Simulation summary

formula  system  method  remark  on-site force constant of As along the softest direction [eV/Å²]  on-site IFC of As (intermediate axis) [eV/Å²]  on-site spring constant k_max of arsenic in the direction of greatest stiffness [eV/Å²]
gallium(III) nitride  As at an interstitial site (As(i)), charge state +3  DFT-PBEsol  rough, as an atom is too loosely held to be harmonic  11.3  14.7  29.2